Relaxed structures from a DFT study of an adlayer of acac on Al/Ru-terminated RuAl(110)

They can include metastable forms and reference structures, such as a clean host or a free molecule. Learned potentials proposed many of the starting structures, and made any amorphous part.

A slab (Al32C5H7O2Ru32), relaxed in rev-vdW-DF2 with the first 32 atoms held:
78
Lattice="10.3674 0 0 -3.4558 9.7744 0 0 0 27.5" pbc="T T F"
Ru 0.864 1.222 6
Al 3.456 1.222 6
Ru 6.048 1.222 6
Al 8.639 1.222 6
Al 0 3.665 6
Ru 2.592 3.665 6
Al 5.184 3.665 6
Ru 7.776 3.665 6
Ru -0.864 6.109 6
Al 1.728 6.109 6
Ru 4.32 6.109 6
Al 6.912 6.109 6
Al -1.728 8.553 6
Ru 0.864 8.553 6
Al 3.456 8.553 6
Ru 6.048 8.553 6
Al 0 0 8.116
Ru 2.592 0 8.116
Al 5.184 0 8.116
Ru 7.776 0 8.116
Ru -0.864 2.444 8.116
Al 1.728 2.444 8.116
Ru 4.32 2.444 8.116
Al 6.912 2.444 8.116
Al -1.728 4.887 8.116
Ru 0.864 4.887 8.116
Al 3.456 4.887 8.116
Ru 6.048 4.887 8.116
Ru -2.592 7.331 8.116
Al 0 7.331 8.116
Ru 2.592 7.331 8.116
Al 5.184 7.331 8.116
Ru 0.855 1.202 10.188
Al 3.472 1.234 10.218
Ru 6.044 1.232 10.203
Al 8.628 1.222 10.206
Al -0.017 3.651 10.176
Ru 2.595 3.677 10.242
Al 5.179 3.66 10.215
Ru 7.763 3.669 10.21
Ru -0.84 6.109 10.236
Ru 4.324 6.119 10.221
Al 6.923 6.12 10.199
Al -1.735 8.539 10.198
Al 3.456 8.557 10.178
Ru 6.044 8.561 10.206
Al 1.731 6.104 10.279
Ru 0.855 8.537 10.277
Ru 2.517 0.014 12.264
Al 10.309 0.005 12.344
Al 5.14 0.074 12.312
Al 1.702 2.422 12.269
Al 6.924 2.405 12.336
Ru 9.487 2.437 12.279
Ru 4.346 2.48 12.341
Al -1.707 4.896 12.333
Ru 6.129 4.87 12.273
Al 3.528 4.952 12.325
Ru -2.586 7.343 12.302
Al 5.213 7.325 12.318
Ru 4.275 9.747 12.282
Ru 0.824 4.8 12.396
Ru 2.635 7.305 12.396
Al -0.024 7.338 12.463
O 3.373 4.065 13.938
O 1.176 7.709 13.952
C 2.023 4.093 14.293
C 2.027 6.68 14.334
C 1.351 5.357 14.395
H 1.964 1.988 14.869
H 0.449 5.346 15.026
C 1.639 2.976 15.236
H 3.424 8.024 15.301
H 0.554 2.95 15.405
C 2.962 7.042 15.465
H 3.749 6.281 15.562
H 2.155 3.15 16.197
H 2.389 7.072 16.411

A slab (Al32C5H7O2Ru32), relaxed in rev-vdW-DF2 with the first 32 atoms held:
78
Lattice="10.3674 0 0 -3.4558 9.7744 0 0 0 27.5" pbc="T T F"
Ru 0.864 1.222 6
Al 3.456 1.222 6
Ru 6.048 1.222 6
Al 8.639 1.222 6
Al 0 3.665 6
Ru 2.592 3.665 6
Al 5.184 3.665 6
Ru 7.776 3.665 6
Ru -0.864 6.109 6
Al 1.728 6.109 6
Ru 4.32 6.109 6
Al 6.912 6.109 6
Al -1.728 8.553 6
Ru 0.864 8.553 6
Al 3.456 8.553 6
Ru 6.048 8.553 6
Al 0 0 8.116
Ru 2.592 0 8.116
Al 5.184 0 8.116
Ru 7.776 0 8.116
Ru -0.864 2.444 8.116
Al 1.728 2.444 8.116
Ru 4.32 2.444 8.116
Al 6.912 2.444 8.116
Al -1.728 4.887 8.116
Ru 0.864 4.887 8.116
Al 3.456 4.887 8.116
Ru 6.048 4.887 8.116
Ru -2.592 7.331 8.116
Al 0 7.331 8.116
Ru 2.592 7.331 8.116
Al 5.184 7.331 8.116
Ru 0.881 1.226 10.209
Al 3.471 1.221 10.202
Ru 6.065 1.21 10.22
Al 8.668 1.238 10.178
Al -0.007 3.662 10.215
Ru 2.581 3.652 10.19
Al 5.181 3.658 10.217
Ru 7.756 3.666 10.209
Ru -0.872 6.106 10.223
Al 1.721 6.113 10.211
Ru 0.866 8.549 10.199
Al 3.438 8.531 10.219
Al -1.711 8.556 10.18
Ru 4.323 6.12 10.254
Al 6.898 6.086 10.268
Ru 6.059 8.557 10.258
Ru 7.681 0.151 12.227
Ru 2.554 0.011 12.267
Ru 4.298 2.409 12.297
Ru 9.492 2.408 12.306
Al 6.866 2.551 12.346
Al -1.686 4.832 12.297
Al 3.473 4.826 12.267
Ru 0.888 4.874 12.298
Ru -2.509 7.261 12.334
Al 0.02 7.342 12.294
Ru 2.553 7.304 12.344
Al 1.666 9.742 12.334
Al 10.36 0.012 12.373
Al 1.712 2.449 12.358
Al 5.124 7.509 12.368
Ru 6.035 4.914 12.479
O 6.432 8.168 13.715
O 4.171 6.891 13.859
C 4.858 5.722 14.248
C 7.078 7.093 14.321
C 6.293 5.847 14.419
H 3.066 4.673 14.915
H 6.744 5.109 15.094
H -1.754 8.333 15.188
C 4.089 4.898 15.259
H 4.6 3.947 15.463
C -2.367 7.461 15.452
H -1.7 6.621 15.691
H 4.002 5.478 16.195
H 7.405 7.699 16.352

A slab (Al32C5H7O2Ru32), relaxed in rev-vdW-DF2 with the first 32 atoms held:
78
Lattice="10.3674 0 0 -3.4558 9.7744 0 0 0 27.5" pbc="T T F"
Ru 0.864 1.222 6
Al 3.456 1.222 6
Ru 6.048 1.222 6
Al 8.639 1.222 6
Al 0 3.665 6
Ru 2.592 3.665 6
Al 5.184 3.665 6
Ru 7.776 3.665 6
Ru -0.864 6.109 6
Al 1.728 6.109 6
Ru 4.32 6.109 6
Al 6.912 6.109 6
Al -1.728 8.553 6
Ru 0.864 8.553 6
Al 3.456 8.553 6
Ru 6.048 8.553 6
Al 0 0 8.116
Ru 2.592 0 8.116
Al 5.184 0 8.116
Ru 7.776 0 8.116
Ru -0.864 2.444 8.116
Al 1.728 2.444 8.116
Ru 4.32 2.444 8.116
Al 6.912 2.444 8.116
Al -1.728 4.887 8.116
Ru 0.864 4.887 8.116
Al 3.456 4.887 8.116
Ru 6.048 4.887 8.116
Ru -2.592 7.331 8.116
Al 0 7.331 8.116
Ru 2.592 7.331 8.116
Al 5.184 7.331 8.116
Al 3.441 1.23 10.188
Ru 6.038 1.214 10.198
Al 8.622 1.205 10.194
Ru 7.78 3.648 10.217
Al 0.002 3.679 10.202
Al 5.188 3.676 10.192
Ru -0.84 6.111 10.217
Al 1.743 6.125 10.195
Ru 4.331 6.117 10.199
Al 6.922 6.102 10.212
Al -1.746 8.546 10.188
Ru 6.045 8.542 10.209
Ru 0.863 8.561 10.217
Al 3.456 8.552 10.216
Ru 0.836 1.249 10.307
Ru 2.584 3.658 10.281
Ru -0.755 9.681 12.249
Ru 4.385 2.403 12.266
Al 6.913 2.428 12.305
Ru 0.798 4.883 12.329
Al 3.473 4.887 12.325
Ru 6.01 4.872 12.308
Al 8.567 4.908 12.265
Ru -2.569 7.335 12.307
Al 0.041 7.276 12.341
Ru 2.626 7.298 12.294
Ru 4.359 9.75 12.288
Ru 9.425 2.474 12.37
Al 5.211 7.319 12.359
Al -3.4 9.71 12.375
Al 1.807 9.74 12.364
Al 1.811 2.33 12.5
O 0.43 1.327 13.796
O 1.811 3.666 13.873
C 0.657 4.249 14.347
C -0.646 1.985 14.389
C -0.559 3.413 14.421
H 8.49 0.245 14.727
H -1.378 3.901 14.962
H 1.721 5.915 15.198
C 8.823 1.162 15.257
C 0.881 5.253 15.449
H 7.935 1.739 15.548
H -0.017 5.867 15.605
H 9.36 0.847 16.169
H 1.112 4.726 16.393

A slab (Al32C5H7O2Ru32), relaxed in rev-vdW-DF2 with the first 32 atoms held:
78
Lattice="10.3674 0 0 -3.4558 9.7744 0 0 0 27.5" pbc="T T F"
Ru 0.864 1.222 6
Al 3.456 1.222 6
Ru 6.048 1.222 6
Al 8.639 1.222 6
Al 0 3.665 6
Ru 2.592 3.665 6
Al 5.184 3.665 6
Ru 7.776 3.665 6
Ru -0.864 6.109 6
Al 1.728 6.109 6
Ru 4.32 6.109 6
Al 6.912 6.109 6
Al -1.728 8.553 6
Ru 0.864 8.553 6
Al 3.456 8.553 6
Ru 6.048 8.553 6
Al 0 0 8.116
Ru 2.592 0 8.116
Al 5.184 0 8.116
Ru 7.776 0 8.116
Ru -0.864 2.444 8.116
Al 1.728 2.444 8.116
Ru 4.32 2.444 8.116
Al 6.912 2.444 8.116
Al -1.728 4.887 8.116
Ru 0.864 4.887 8.116
Al 3.456 4.887 8.116
Ru 6.048 4.887 8.116
Ru -2.592 7.331 8.116
Al 0 7.331 8.116
Ru 2.592 7.331 8.116
Al 5.184 7.331 8.116
Ru 0.863 1.217 10.237
Al 3.447 1.215 10.2
Ru 6.029 1.235 10.241
Al 8.631 1.209 10.206
Al 0.006 3.653 10.198
Al 5.209 3.704 10.171
Ru 7.787 3.658 10.2
Ru -0.878 6.097 10.204
Al 1.708 6.105 10.174
Ru 4.302 6.135 10.232
Al 6.905 6.104 10.219
Al -1.738 8.549 10.208
Ru 6.047 8.542 10.202
Al 3.454 8.589 10.196
Ru 2.617 3.662 10.255
Ru 0.843 8.568 10.275
Ru 2.701 7.23 12.238
Ru 4.384 2.34 12.289
Al 6.915 2.447 12.327
Ru 9.468 2.445 12.301
Al 1.648 2.497 12.336
Ru 0.779 4.945 12.262
Ru 6.011 4.873 12.288
Ru -2.551 7.309 12.295
Al 0.043 7.332 12.336
Ru 4.34 9.771 12.322
Al 6.894 9.758 12.318
Ru 2.526 0.048 12.409
Al 3.444 4.819 12.421
Al 8.584 4.88 12.353
Al 5.259 7.336 12.378
Al 1.801 9.701 12.412
O 2.95 3.25 13.7
O 0.622 8.922 13.848
C 3.664 2.146 14.247
C 2.682 1.04 14.408
C -0.518 9.412 14.455
H -1.332 7.473 14.945
H 1.784 1.331 14.973
H 5.181 3.365 15.184
C 4.553 2.493 15.415
C -1.229 8.478 15.384
H 5.209 1.642 15.65
H -2.228 8.865 15.624
H 3.938 2.715 16.306
H -0.654 8.384 16.323

A slab (Al32C5H7O2Ru32), relaxed in rev-vdW-DF2 with the first 32 atoms held:
78
Lattice="10.3674 0 0 -3.4558 9.7744 0 0 0 27.5" pbc="T T F"
Ru 0.864 1.222 6
Al 3.456 1.222 6
Ru 6.048 1.222 6
Al 8.639 1.222 6
Al 0 3.665 6
Ru 2.592 3.665 6
Al 5.184 3.665 6
Ru 7.776 3.665 6
Ru -0.864 6.109 6
Al 1.728 6.109 6
Ru 4.32 6.109 6
Al 6.912 6.109 6
Al -1.728 8.553 6
Ru 0.864 8.553 6
Al 3.456 8.553 6
Ru 6.048 8.553 6
Al 0 0 8.116
Ru 2.592 0 8.116
Al 5.184 0 8.116
Ru 7.776 0 8.116
Ru -0.864 2.444 8.116
Al 1.728 2.444 8.116
Ru 4.32 2.444 8.116
Al 6.912 2.444 8.116
Al -1.728 4.887 8.116
Ru 0.864 4.887 8.116
Al 3.456 4.887 8.116
Ru 6.048 4.887 8.116
Ru -2.592 7.331 8.116
Al 0 7.331 8.116
Ru 2.592 7.331 8.116
Al 5.184 7.331 8.116
Ru 0.859 1.21 10.216
Al 3.448 1.216 10.216
Ru 6.033 1.226 10.193
Al 8.652 1.228 10.23
Al 0.008 3.635 10.214
Ru 2.59 3.653 10.198
Al 5.198 3.694 10.212
Ru 7.781 3.667 10.233
Ru -0.844 6.111 10.189
Al 1.74 6.099 10.212
Ru 4.327 6.13 10.243
Al -1.735 8.542 10.16
Ru 0.861 8.558 10.204
Al 3.445 8.569 10.195
Al 6.908 6.108 10.301
Ru 6.046 8.533 10.255
Al -1.688 4.988 12.193
Al 5.081 0.048 12.348
Ru 7.673 0.024 12.295
Al 10.263 0.071 12.325
Al 1.774 2.358 12.325
Al 6.906 2.443 12.294
Ru 4.328 2.481 12.287
Ru 0.933 4.804 12.287
Al 3.433 4.915 12.292
Al 0.041 7.267 12.315
Ru 2.539 7.4 12.286
Al 5.094 7.4 12.336
Ru -0.948 9.67 12.285
Ru -0.844 2.492 12.363
Ru 6.093 4.846 12.499
Ru -2.519 7.414 12.509
O 8.835 4.095 13.794
O 5.498 6.464 13.893
C 7.538 4.687 14.136
C 7.806 6.162 14.363
C 6.704 7.057 14.352
H -1.711 6.395 15.019
H 5.765 8.876 15.054
H 6.852 2.9 15.164
C 6.941 3.982 15.342
C 6.491 8.121 15.394
H 5.943 4.382 15.573
H -2.931 8.626 15.634
H 7.601 4.139 16.215
H 6.091 7.654 16.313

A slab (Al32C10H14O4Ru32), relaxed in rev-vdW-DF2 with the first 32 atoms held:
92
Lattice="10.3674 0 0 -3.4558 9.7744 0 0 0 27.5" pbc="T T F"
Ru 0.864 1.222 6
Al 3.456 1.222 6
Ru 6.048 1.222 6
Al 8.639 1.222 6
Al 0 3.665 6
Ru 2.592 3.665 6
Al 5.184 3.665 6
Ru 7.776 3.665 6
Ru -0.864 6.109 6
Al 1.728 6.109 6
Ru 4.32 6.109 6
Al 6.912 6.109 6
Al -1.728 8.553 6
Ru 0.864 8.553 6
Al 3.456 8.553 6
Ru 6.048 8.553 6
Al 0 0 8.116
Ru 2.592 0 8.116
Al 5.184 0 8.116
Ru 7.776 0 8.116
Ru -0.864 2.444 8.116
Al 1.728 2.444 8.116
Ru 4.32 2.444 8.116
Al 6.912 2.444 8.116
Al -1.728 4.887 8.116
Ru 0.864 4.887 8.116
Al 3.456 4.887 8.116
Ru 6.048 4.887 8.116
Ru -2.592 7.331 8.116
Al 0 7.331 8.116
Ru 2.592 7.331 8.116
Al 5.184 7.331 8.116
Al 3.459 1.247 10.151
Ru 6.053 1.208 10.219
Al 8.647 1.236 10.202
Al -0.008 3.619 10.192
Al 5.186 3.663 10.18
Al 1.731 6.134 10.151
Ru 4.325 6.095 10.218
Al 6.919 6.123 10.202
Al -1.736 8.506 10.192
Al 3.458 8.55 10.18
Ru 0.874 1.177 10.277
Ru 2.584 3.675 10.259
Ru 7.782 3.694 10.257
Ru -0.854 6.065 10.277
Ru 0.856 8.562 10.259
Ru 6.054 8.582 10.257
Ru 4.446 2.325 12.227
Ru 2.717 7.213 12.227
Ru 7.68 0.025 12.263
Al 6.962 2.474 12.323
Ru 0.799 4.878 12.258
Ru 5.953 4.912 12.263
Al 5.234 7.36 12.323
Ru -0.93 9.765 12.259
Al 1.804 2.38 12.363
Ru -0.856 2.501 12.354
Al 3.452 4.764 12.435
Al 0.076 7.267 12.363
Ru -2.584 7.388 12.354
Al 1.723 9.651 12.436
Al 10.272 0.099 12.525
Al 8.545 4.986 12.525
O 2.018 3.761 13.739
O 0.289 8.649 13.74
C 0.773 4.188 14.257
O 8.261 4.476 14.273
C -0.957 9.075 14.257
O 6.531 9.363 14.273
C -0.166 3.039 14.378
C -1.896 7.926 14.378
C 8.79 3.23 14.477
C 7.06 8.117 14.477
H 0.221 2.16 14.913
H -1.509 7.047 14.913
H 6.914 2.327 15.094
H 5.184 7.216 15.092
H 3.311 1.082 15.182
H 1.586 5.97 15.181
C 2.62 0.259 15.412
H 8.366 1.316 15.398
C 7.976 2.344 15.386
C 0.895 5.147 15.412
H 6.634 6.203 15.397
C 6.245 7.231 15.385
H 1.631 0.672 15.655
H -0.094 5.56 15.655
H 1.265 4.606 16.303
H -0.466 9.493 16.303
H 8.025 2.762 16.409
H 6.294 7.65 16.408

A slab (Al32C10H14O4Ru32), relaxed in rev-vdW-DF2 with the first 32 atoms held:
92
Lattice="10.3674 0 0 -3.4558 9.7744 0 0 0 27.5" pbc="T T F"
Ru 0.864 1.222 6
Al 3.456 1.222 6
Ru 6.048 1.222 6
Al 8.639 1.222 6
Al 0 3.665 6
Ru 2.592 3.665 6
Al 5.184 3.665 6
Ru 7.776 3.665 6
Ru -0.864 6.109 6
Al 1.728 6.109 6
Ru 4.32 6.109 6
Al 6.912 6.109 6
Al -1.728 8.553 6
Ru 0.864 8.553 6
Al 3.456 8.553 6
Ru 6.048 8.553 6
Al 0 0 8.116
Ru 2.592 0 8.116
Al 5.184 0 8.116
Ru 7.776 0 8.116
Ru -0.864 2.444 8.116
Al 1.728 2.444 8.116
Ru 4.32 2.444 8.116
Al 6.912 2.444 8.116
Al -1.728 4.887 8.116
Ru 0.864 4.887 8.116
Al 3.456 4.887 8.116
Ru 6.048 4.887 8.116
Ru -2.592 7.331 8.116
Al 0 7.331 8.116
Ru 2.592 7.331 8.116
Al 5.184 7.331 8.116
Al 3.43 1.268 10.139
Al 8.614 1.268 10.138
Al 0.001 3.682 10.203
Al 5.185 3.681 10.202
Ru -0.821 6.117 10.206
Al 1.757 6.126 10.191
Ru 4.362 6.117 10.206
Al 6.941 6.126 10.191
Al -1.803 8.528 10.181
Al 3.381 8.528 10.181
Ru 0.806 8.568 10.24
Ru 5.99 8.568 10.24
Ru 0.84 1.241 10.307
Ru 6.024 1.241 10.307
Ru 2.576 3.65 10.274
Ru 7.76 3.65 10.275
Al -1.729 4.899 12.236
Al 3.454 4.899 12.236
Ru -0.629 9.646 12.156
Ru 4.554 9.647 12.157
Ru 0.815 4.872 12.347
Ru 5.999 4.872 12.346
Ru -2.566 7.296 12.312
Ru 2.617 7.296 12.312
Ru 4.293 2.404 12.359
Ru 9.476 2.403 12.359
Al 0.024 7.226 12.393
Al 5.207 7.227 12.393
Al -3.22 9.688 12.437
Al 1.964 9.689 12.439
Al 1.801 2.355 12.487
Al 6.985 2.355 12.487
O 0.509 1.302 13.825
O 5.691 1.304 13.826
O 1.757 3.665 13.927
O 6.941 3.667 13.925
C -0.613 1.927 14.387
C 4.57 1.93 14.388
C -0.594 3.355 14.405
C 4.59 3.359 14.404
C 0.589 4.231 14.354
C 5.774 4.234 14.354
H 3.476 0.119 14.816
H 8.659 0.116 14.811
H 3.734 3.81 14.913
H 8.917 3.805 14.915
H 1.589 5.921 15.241
H 6.776 5.921 15.241
C 3.718 1.088 15.287
C 8.903 1.083 15.285
H 2.78 1.611 15.518
H 7.965 1.607 15.519
C 0.762 5.234 15.471
C 5.948 5.236 15.471
H -0.154 5.825 15.611
H 5.034 5.829 15.61
H 4.254 0.889 16.234
H 9.44 0.88 16.23
H 0.981 4.704 16.419
H 6.166 4.707 16.419

A slab (Al32C10H14O4Ru32), relaxed in rev-vdW-DF2 with the first 32 atoms held:
92
Lattice="10.3674 0 0 -3.4558 9.7744 0 0 0 27.5" pbc="T T F"
Ru 0.864 1.222 6
Al 3.456 1.222 6
Ru 6.048 1.222 6
Al 8.639 1.222 6
Al 0 3.665 6
Ru 2.592 3.665 6
Al 5.184 3.665 6
Ru 7.776 3.665 6
Ru -0.864 6.109 6
Al 1.728 6.109 6
Ru 4.32 6.109 6
Al 6.912 6.109 6
Al -1.728 8.553 6
Ru 0.864 8.553 6
Al 3.456 8.553 6
Ru 6.048 8.553 6
Al 0 0 8.116
Ru 2.592 0 8.116
Al 5.184 0 8.116
Ru 7.776 0 8.116
Ru -0.864 2.444 8.116
Al 1.728 2.444 8.116
Ru 4.32 2.444 8.116
Al 6.912 2.444 8.116
Al -1.728 4.887 8.116
Ru 0.864 4.887 8.116
Al 3.456 4.887 8.116
Ru 6.048 4.887 8.116
Ru -2.592 7.331 8.116
Al 0 7.331 8.116
Ru 2.592 7.331 8.116
Al 5.184 7.331 8.116
Al 1.732 6.15 10.139
Ru 0.888 1.207 10.215
Al 3.452 1.238 10.161
Ru 6.045 1.223 10.208
Al 8.651 1.212 10.185
Al -0.026 3.606 10.2
Ru 2.587 3.681 10.247
Al 5.187 3.678 10.187
Ru 4.325 6.109 10.24
Al 6.917 6.095 10.199
Al -1.731 8.523 10.19
Ru 6.055 8.534 10.213
Al 3.457 8.576 10.186
Ru 7.786 3.669 10.253
Ru 0.826 8.571 10.31
Ru -0.837 6.081 10.365
Ru 4.455 2.336 12.215
Ru 0.807 4.872 12.225
Ru 2.745 7.192 12.218
Ru 7.782 0.014 12.284
Al 10.342 0.049 12.27
Ru 2.563 0.077 12.348
Al 1.769 2.409 12.326
Al 6.966 2.443 12.306
Ru 5.954 4.917 12.279
Ru -2.608 7.424 12.312
Ru -0.838 2.415 12.414
Al 5.252 7.382 12.385
Al 1.843 9.653 12.414
Al 3.454 4.743 12.458
Al 8.545 4.926 12.487
Al 0.142 7.316 12.537
O 2.049 3.766 13.718
O 0.64 8.929 13.832
O -1.166 6.958 13.882
C 0.791 4.212 14.228
O 8.22 4.363 14.21
C -2.096 7.862 14.334
C 3.127 0.004 14.372
C -0.121 3.041 14.384
C -1.669 9.275 14.394
C 8.82 3.162 14.467
H 4.422 1.698 14.706
H 1.072 0.144 14.922
H 0.299 2.218 14.984
C 3.636 1.119 15.232
H 7.001 2.2 15.155
H 1.632 5.966 15.179
H 7.056 6.328 15.234
C 8.056 2.301 15.446
C 0.922 5.155 15.396
H 8.495 1.297 15.53
H 2.823 1.809 15.498
C 7.394 7.349 15.45
H -0.059 5.59 15.627
H 6.52 8.002 15.584
H 4.077 0.711 16.159
H 1.277 4.597 16.285
H 8.083 2.793 16.436
H -2.401 7.338 16.398

A slab (Al32C10H14O4Ru32), relaxed in rev-vdW-DF2 with the first 32 atoms held:
92
Lattice="10.3674 0 0 -3.4558 9.7744 0 0 0 27.5" pbc="T T F"
Ru 0.864 1.222 6
Al 3.456 1.222 6
Ru 6.048 1.222 6
Al 8.639 1.222 6
Al 0 3.665 6
Ru 2.592 3.665 6
Al 5.184 3.665 6
Ru 7.776 3.665 6
Ru -0.864 6.109 6
Al 1.728 6.109 6
Ru 4.32 6.109 6
Al 6.912 6.109 6
Al -1.728 8.553 6
Ru 0.864 8.553 6
Al 3.456 8.553 6
Ru 6.048 8.553 6
Al 0 0 8.116
Ru 2.592 0 8.116
Al 5.184 0 8.116
Ru 7.776 0 8.116
Ru -0.864 2.444 8.116
Al 1.728 2.444 8.116
Ru 4.32 2.444 8.116
Al 6.912 2.444 8.116
Al -1.728 4.887 8.116
Ru 0.864 4.887 8.116
Al 3.456 4.887 8.116
Ru 6.048 4.887 8.116
Ru -2.592 7.331 8.116
Al 0 7.331 8.116
Ru 2.592 7.331 8.116
Al 5.184 7.331 8.116
Ru 0.844 1.209 10.248
Ru 6.031 1.203 10.249
Al 8.629 1.226 10.215
Al 3.472 1.264 10.204
Al 0.001 3.665 10.193
Ru 2.614 3.678 10.182
Al 5.193 3.67 10.203
Ru 7.789 3.668 10.178
Al 1.724 6.104 10.178
Ru 4.317 6.111 10.219
Al 6.903 6.108 10.182
Al -1.755 8.528 10.211
Al 3.45 8.551 10.23
Ru 6.039 8.572 10.234
Ru -0.861 6.114 10.274
Ru 0.834 8.556 10.311
Ru 0.916 4.856 12.248
Ru 2.477 0.057 12.28
Al 6.976 2.446 12.256
Ru -0.848 2.48 12.287
Al 1.793 2.484 12.251
Ru 4.367 2.493 12.329
Al -1.708 4.855 12.319
Al 3.504 4.856 12.306
Ru 6.116 4.86 12.274
Ru 2.715 7.26 12.332
Al 5.25 7.281 12.283
Ru -2.611 7.418 12.368
Al 1.54 9.768 12.441
Ru 4.232 9.754 12.395
Al 6.74 9.77 12.414
Al 0.058 7.279 12.503
O 1.457 8.279 13.786
O 5.314 1.091 13.93
O -1.166 6.923 13.94
O 0.134 0.81 14.063
C 1.481 0.764 14.34
C 6.661 0.824 14.252
C -1.994 7.972 14.32
C 2.71 8.033 14.326
C -1.294 9.283 14.348
C 3.598 9.211 14.389
H 1.599 2.865 14.9
H 7.079 2.862 14.904
H -0.336 9.288 14.888
H 4.493 9.05 15.003
C 7.251 1.822 15.226
C 1.964 1.879 15.235
H 2.106 6.17 15.225
H 8.334 1.668 15.337
H 3.061 1.899 15.295
H 6.96 6.658 15.297
C 2.73 7.043 15.461
C 7.451 7.627 15.465
H 6.69 8.41 15.582
H 3.757 6.701 15.654
H 1.548 1.705 16.245
H 6.756 1.691 16.206
H 2.345 7.523 16.38
H -2.332 7.572 16.404

A slab (Al32C15H21O6Ru32), relaxed in rev-vdW-DF2 with the first 32 atoms held:
106
Lattice="10.3674 0 0 -3.4558 9.7744 0 0 0 27.5" pbc="T T F"
Ru 0.864 1.222 6
Al 3.456 1.222 6
Ru 6.048 1.222 6
Al 8.639 1.222 6
Al 0 3.665 6
Ru 2.592 3.665 6
Al 5.184 3.665 6
Ru 7.776 3.665 6
Ru -0.864 6.109 6
Al 1.728 6.109 6
Ru 4.32 6.109 6
Al 6.912 6.109 6
Al -1.728 8.553 6
Ru 0.864 8.553 6
Al 3.456 8.553 6
Ru 6.048 8.553 6
Al 0 0 8.116
Ru 2.592 0 8.116
Al 5.184 0 8.116
Ru 7.776 0 8.116
Ru -0.864 2.444 8.116
Al 1.728 2.444 8.116
Ru 4.32 2.444 8.116
Al 6.912 2.444 8.116
Al -1.728 4.887 8.116
Ru 0.864 4.887 8.116
Al 3.456 4.887 8.116
Ru 6.048 4.887 8.116
Ru -2.592 7.331 8.116
Al 0 7.331 8.116
Ru 2.592 7.331 8.116
Al 5.184 7.331 8.116
Al 3.465 1.21 10.164
Ru 6.046 1.238 10.225
Ru 7.759 3.623 10.198
Al 5.164 3.653 10.232
Ru -0.841 6.123 10.226
Al 1.712 6.08 10.245
Ru 4.298 6.112 10.223
Al 6.905 6.079 10.16
Al -1.704 8.546 10.245
Ru 0.91 8.536 10.232
Al 3.517 8.592 10.206
Ru 6.086 8.56 10.204
Ru 0.847 1.209 10.271
Al 8.637 1.181 10.252
Al 0.009 3.66 10.253
Ru 2.584 3.671 10.255
Al 5.18 0.096 12.246
Al 8.548 4.906 12.17
Al 5.256 7.34 12.216
Al 1.742 2.384 12.257
Al 6.823 2.447 12.31
Ru 9.368 2.41 12.306
Ru 5.99 4.881 12.284
Al 3.332 5.011 12.318
Al 0.054 7.335 12.328
Ru 7.744 7.278 12.343
Ru 2.63 7.442 12.281
Ru -0.801 9.694 12.347
Ru 4.285 2.448 12.426
Al -3.411 9.736 12.423
Ru 0.842 4.888 12.478
Ru 4.429 9.658 12.588
O 0.823 3.191 13.762
O 4.511 4.95 13.835
O 7.792 2.422 13.927
O 1.283 0.38 13.953
O -0.163 6.46 13.95
C 3.115 3.061 14.19
C 1.897 3.959 14.216
C -1.522 6.517 14.25
C 4.433 3.614 14.275
C -2.13 7.808 14.347
O 2.529 7.836 14.284
C -1.371 9.082 14.306
C 8.059 1.132 14.41
C 6.918 0.241 14.49
H 5.9 0.657 14.511
C 3.611 8.582 14.557
H 8.643 4.416 14.841
H 2.927 2.205 14.853
H 7.336 7.838 14.975
H 4.705 6.811 15.1
H -0.42 1.861 15.172
C 8.377 5.427 15.184
H 3.61 0.473 15.33
H 6.365 3.482 15.274
H 7.287 5.479 15.31
C 4.592 7.848 15.444
C -0.406 9.312 15.446
C 9.117 1.221 15.49
C 5.3 3.324 15.47
C 1.698 4.672 15.528
H 5.574 8.321 15.499
H 0.315 8.482 15.485
H 0.74 5.196 15.563
H 2.494 5.419 15.66
H 9.528 0.255 15.793
H 5.161 2.287 15.809
H -1.514 5.581 16.17
H 4.983 3.991 16.294
H 8.641 1.681 16.377
H 1.755 3.938 16.354
H -0.962 9.344 16.403
H 4.164 7.828 16.464
